Computed values

SmNaS2 (R-3m) by HSE06 (remark: 4f levels left out) => calculated band gap Eg 3.11 eV
Sn4Al2Ru (I4/mmm) by r2SCAN => calculated density 6.70 g/cm³, E_coh 3.96 eV atom⁻¹, total DOS at the Fermi energy 0.378 per eV per atom
Ni2Mg4GeO8 (I4/mmm) by r2SCAN+U => maximum local magnetic moment 1.66 μ_B, μ_0M_s 0.00 T, E(lowest non-FM order) − E(FM) -117 meV per magnetic atom
CuBiSb2 (P3) by r2SCAN+rVV10 => total magnetic moment per atom 0.00 μB/atom
MoTaO4 (P2/c) by r2SCAN => total magnetic moment per atom 0.17 μB/atom
Nb3Tc (Fm-3m) by r2SCAN => total magnetic moment per atom 0.00 μB/atom
tetragonal chromium monoboride by r2SCAN => shear modulus of elasticity 243 GPa, tensile modulus 562 GPa
TaFe3O7 (R-3m) by r2SCAN+U+rVV10 => calculated density 5.14 g/cm³, signed distance to the hull of all other phases (positive above) 189 meV/atom
TiCr2Ir3 (P4/mmm) by r2SCAN (remark: the magnetic order is undecided) => maximum local magnetic moment 2.79 μ_B, μ_0M_s 0.13 T, magnitude of the spin polarization at the Fermi level 5 %
GaBeFe6 (P4/mmm) by PBEsol => E_form -0.04 eV atom⁻¹
MnAg2Se3S (Pmn2_1) by r2SCAN+rVV10 => maximum local magnetic moment 4.12 μ_B, μ_0M_s 0.00 T, magnitude of the spin polarization at the Fermi level 0.00 %, E(lowest non-FM order) − E(FM) -187 meV per magnetic atom
Hg2Li4O3 (C2/m) by HSE06 => calculated min. direct gap 1.89 eV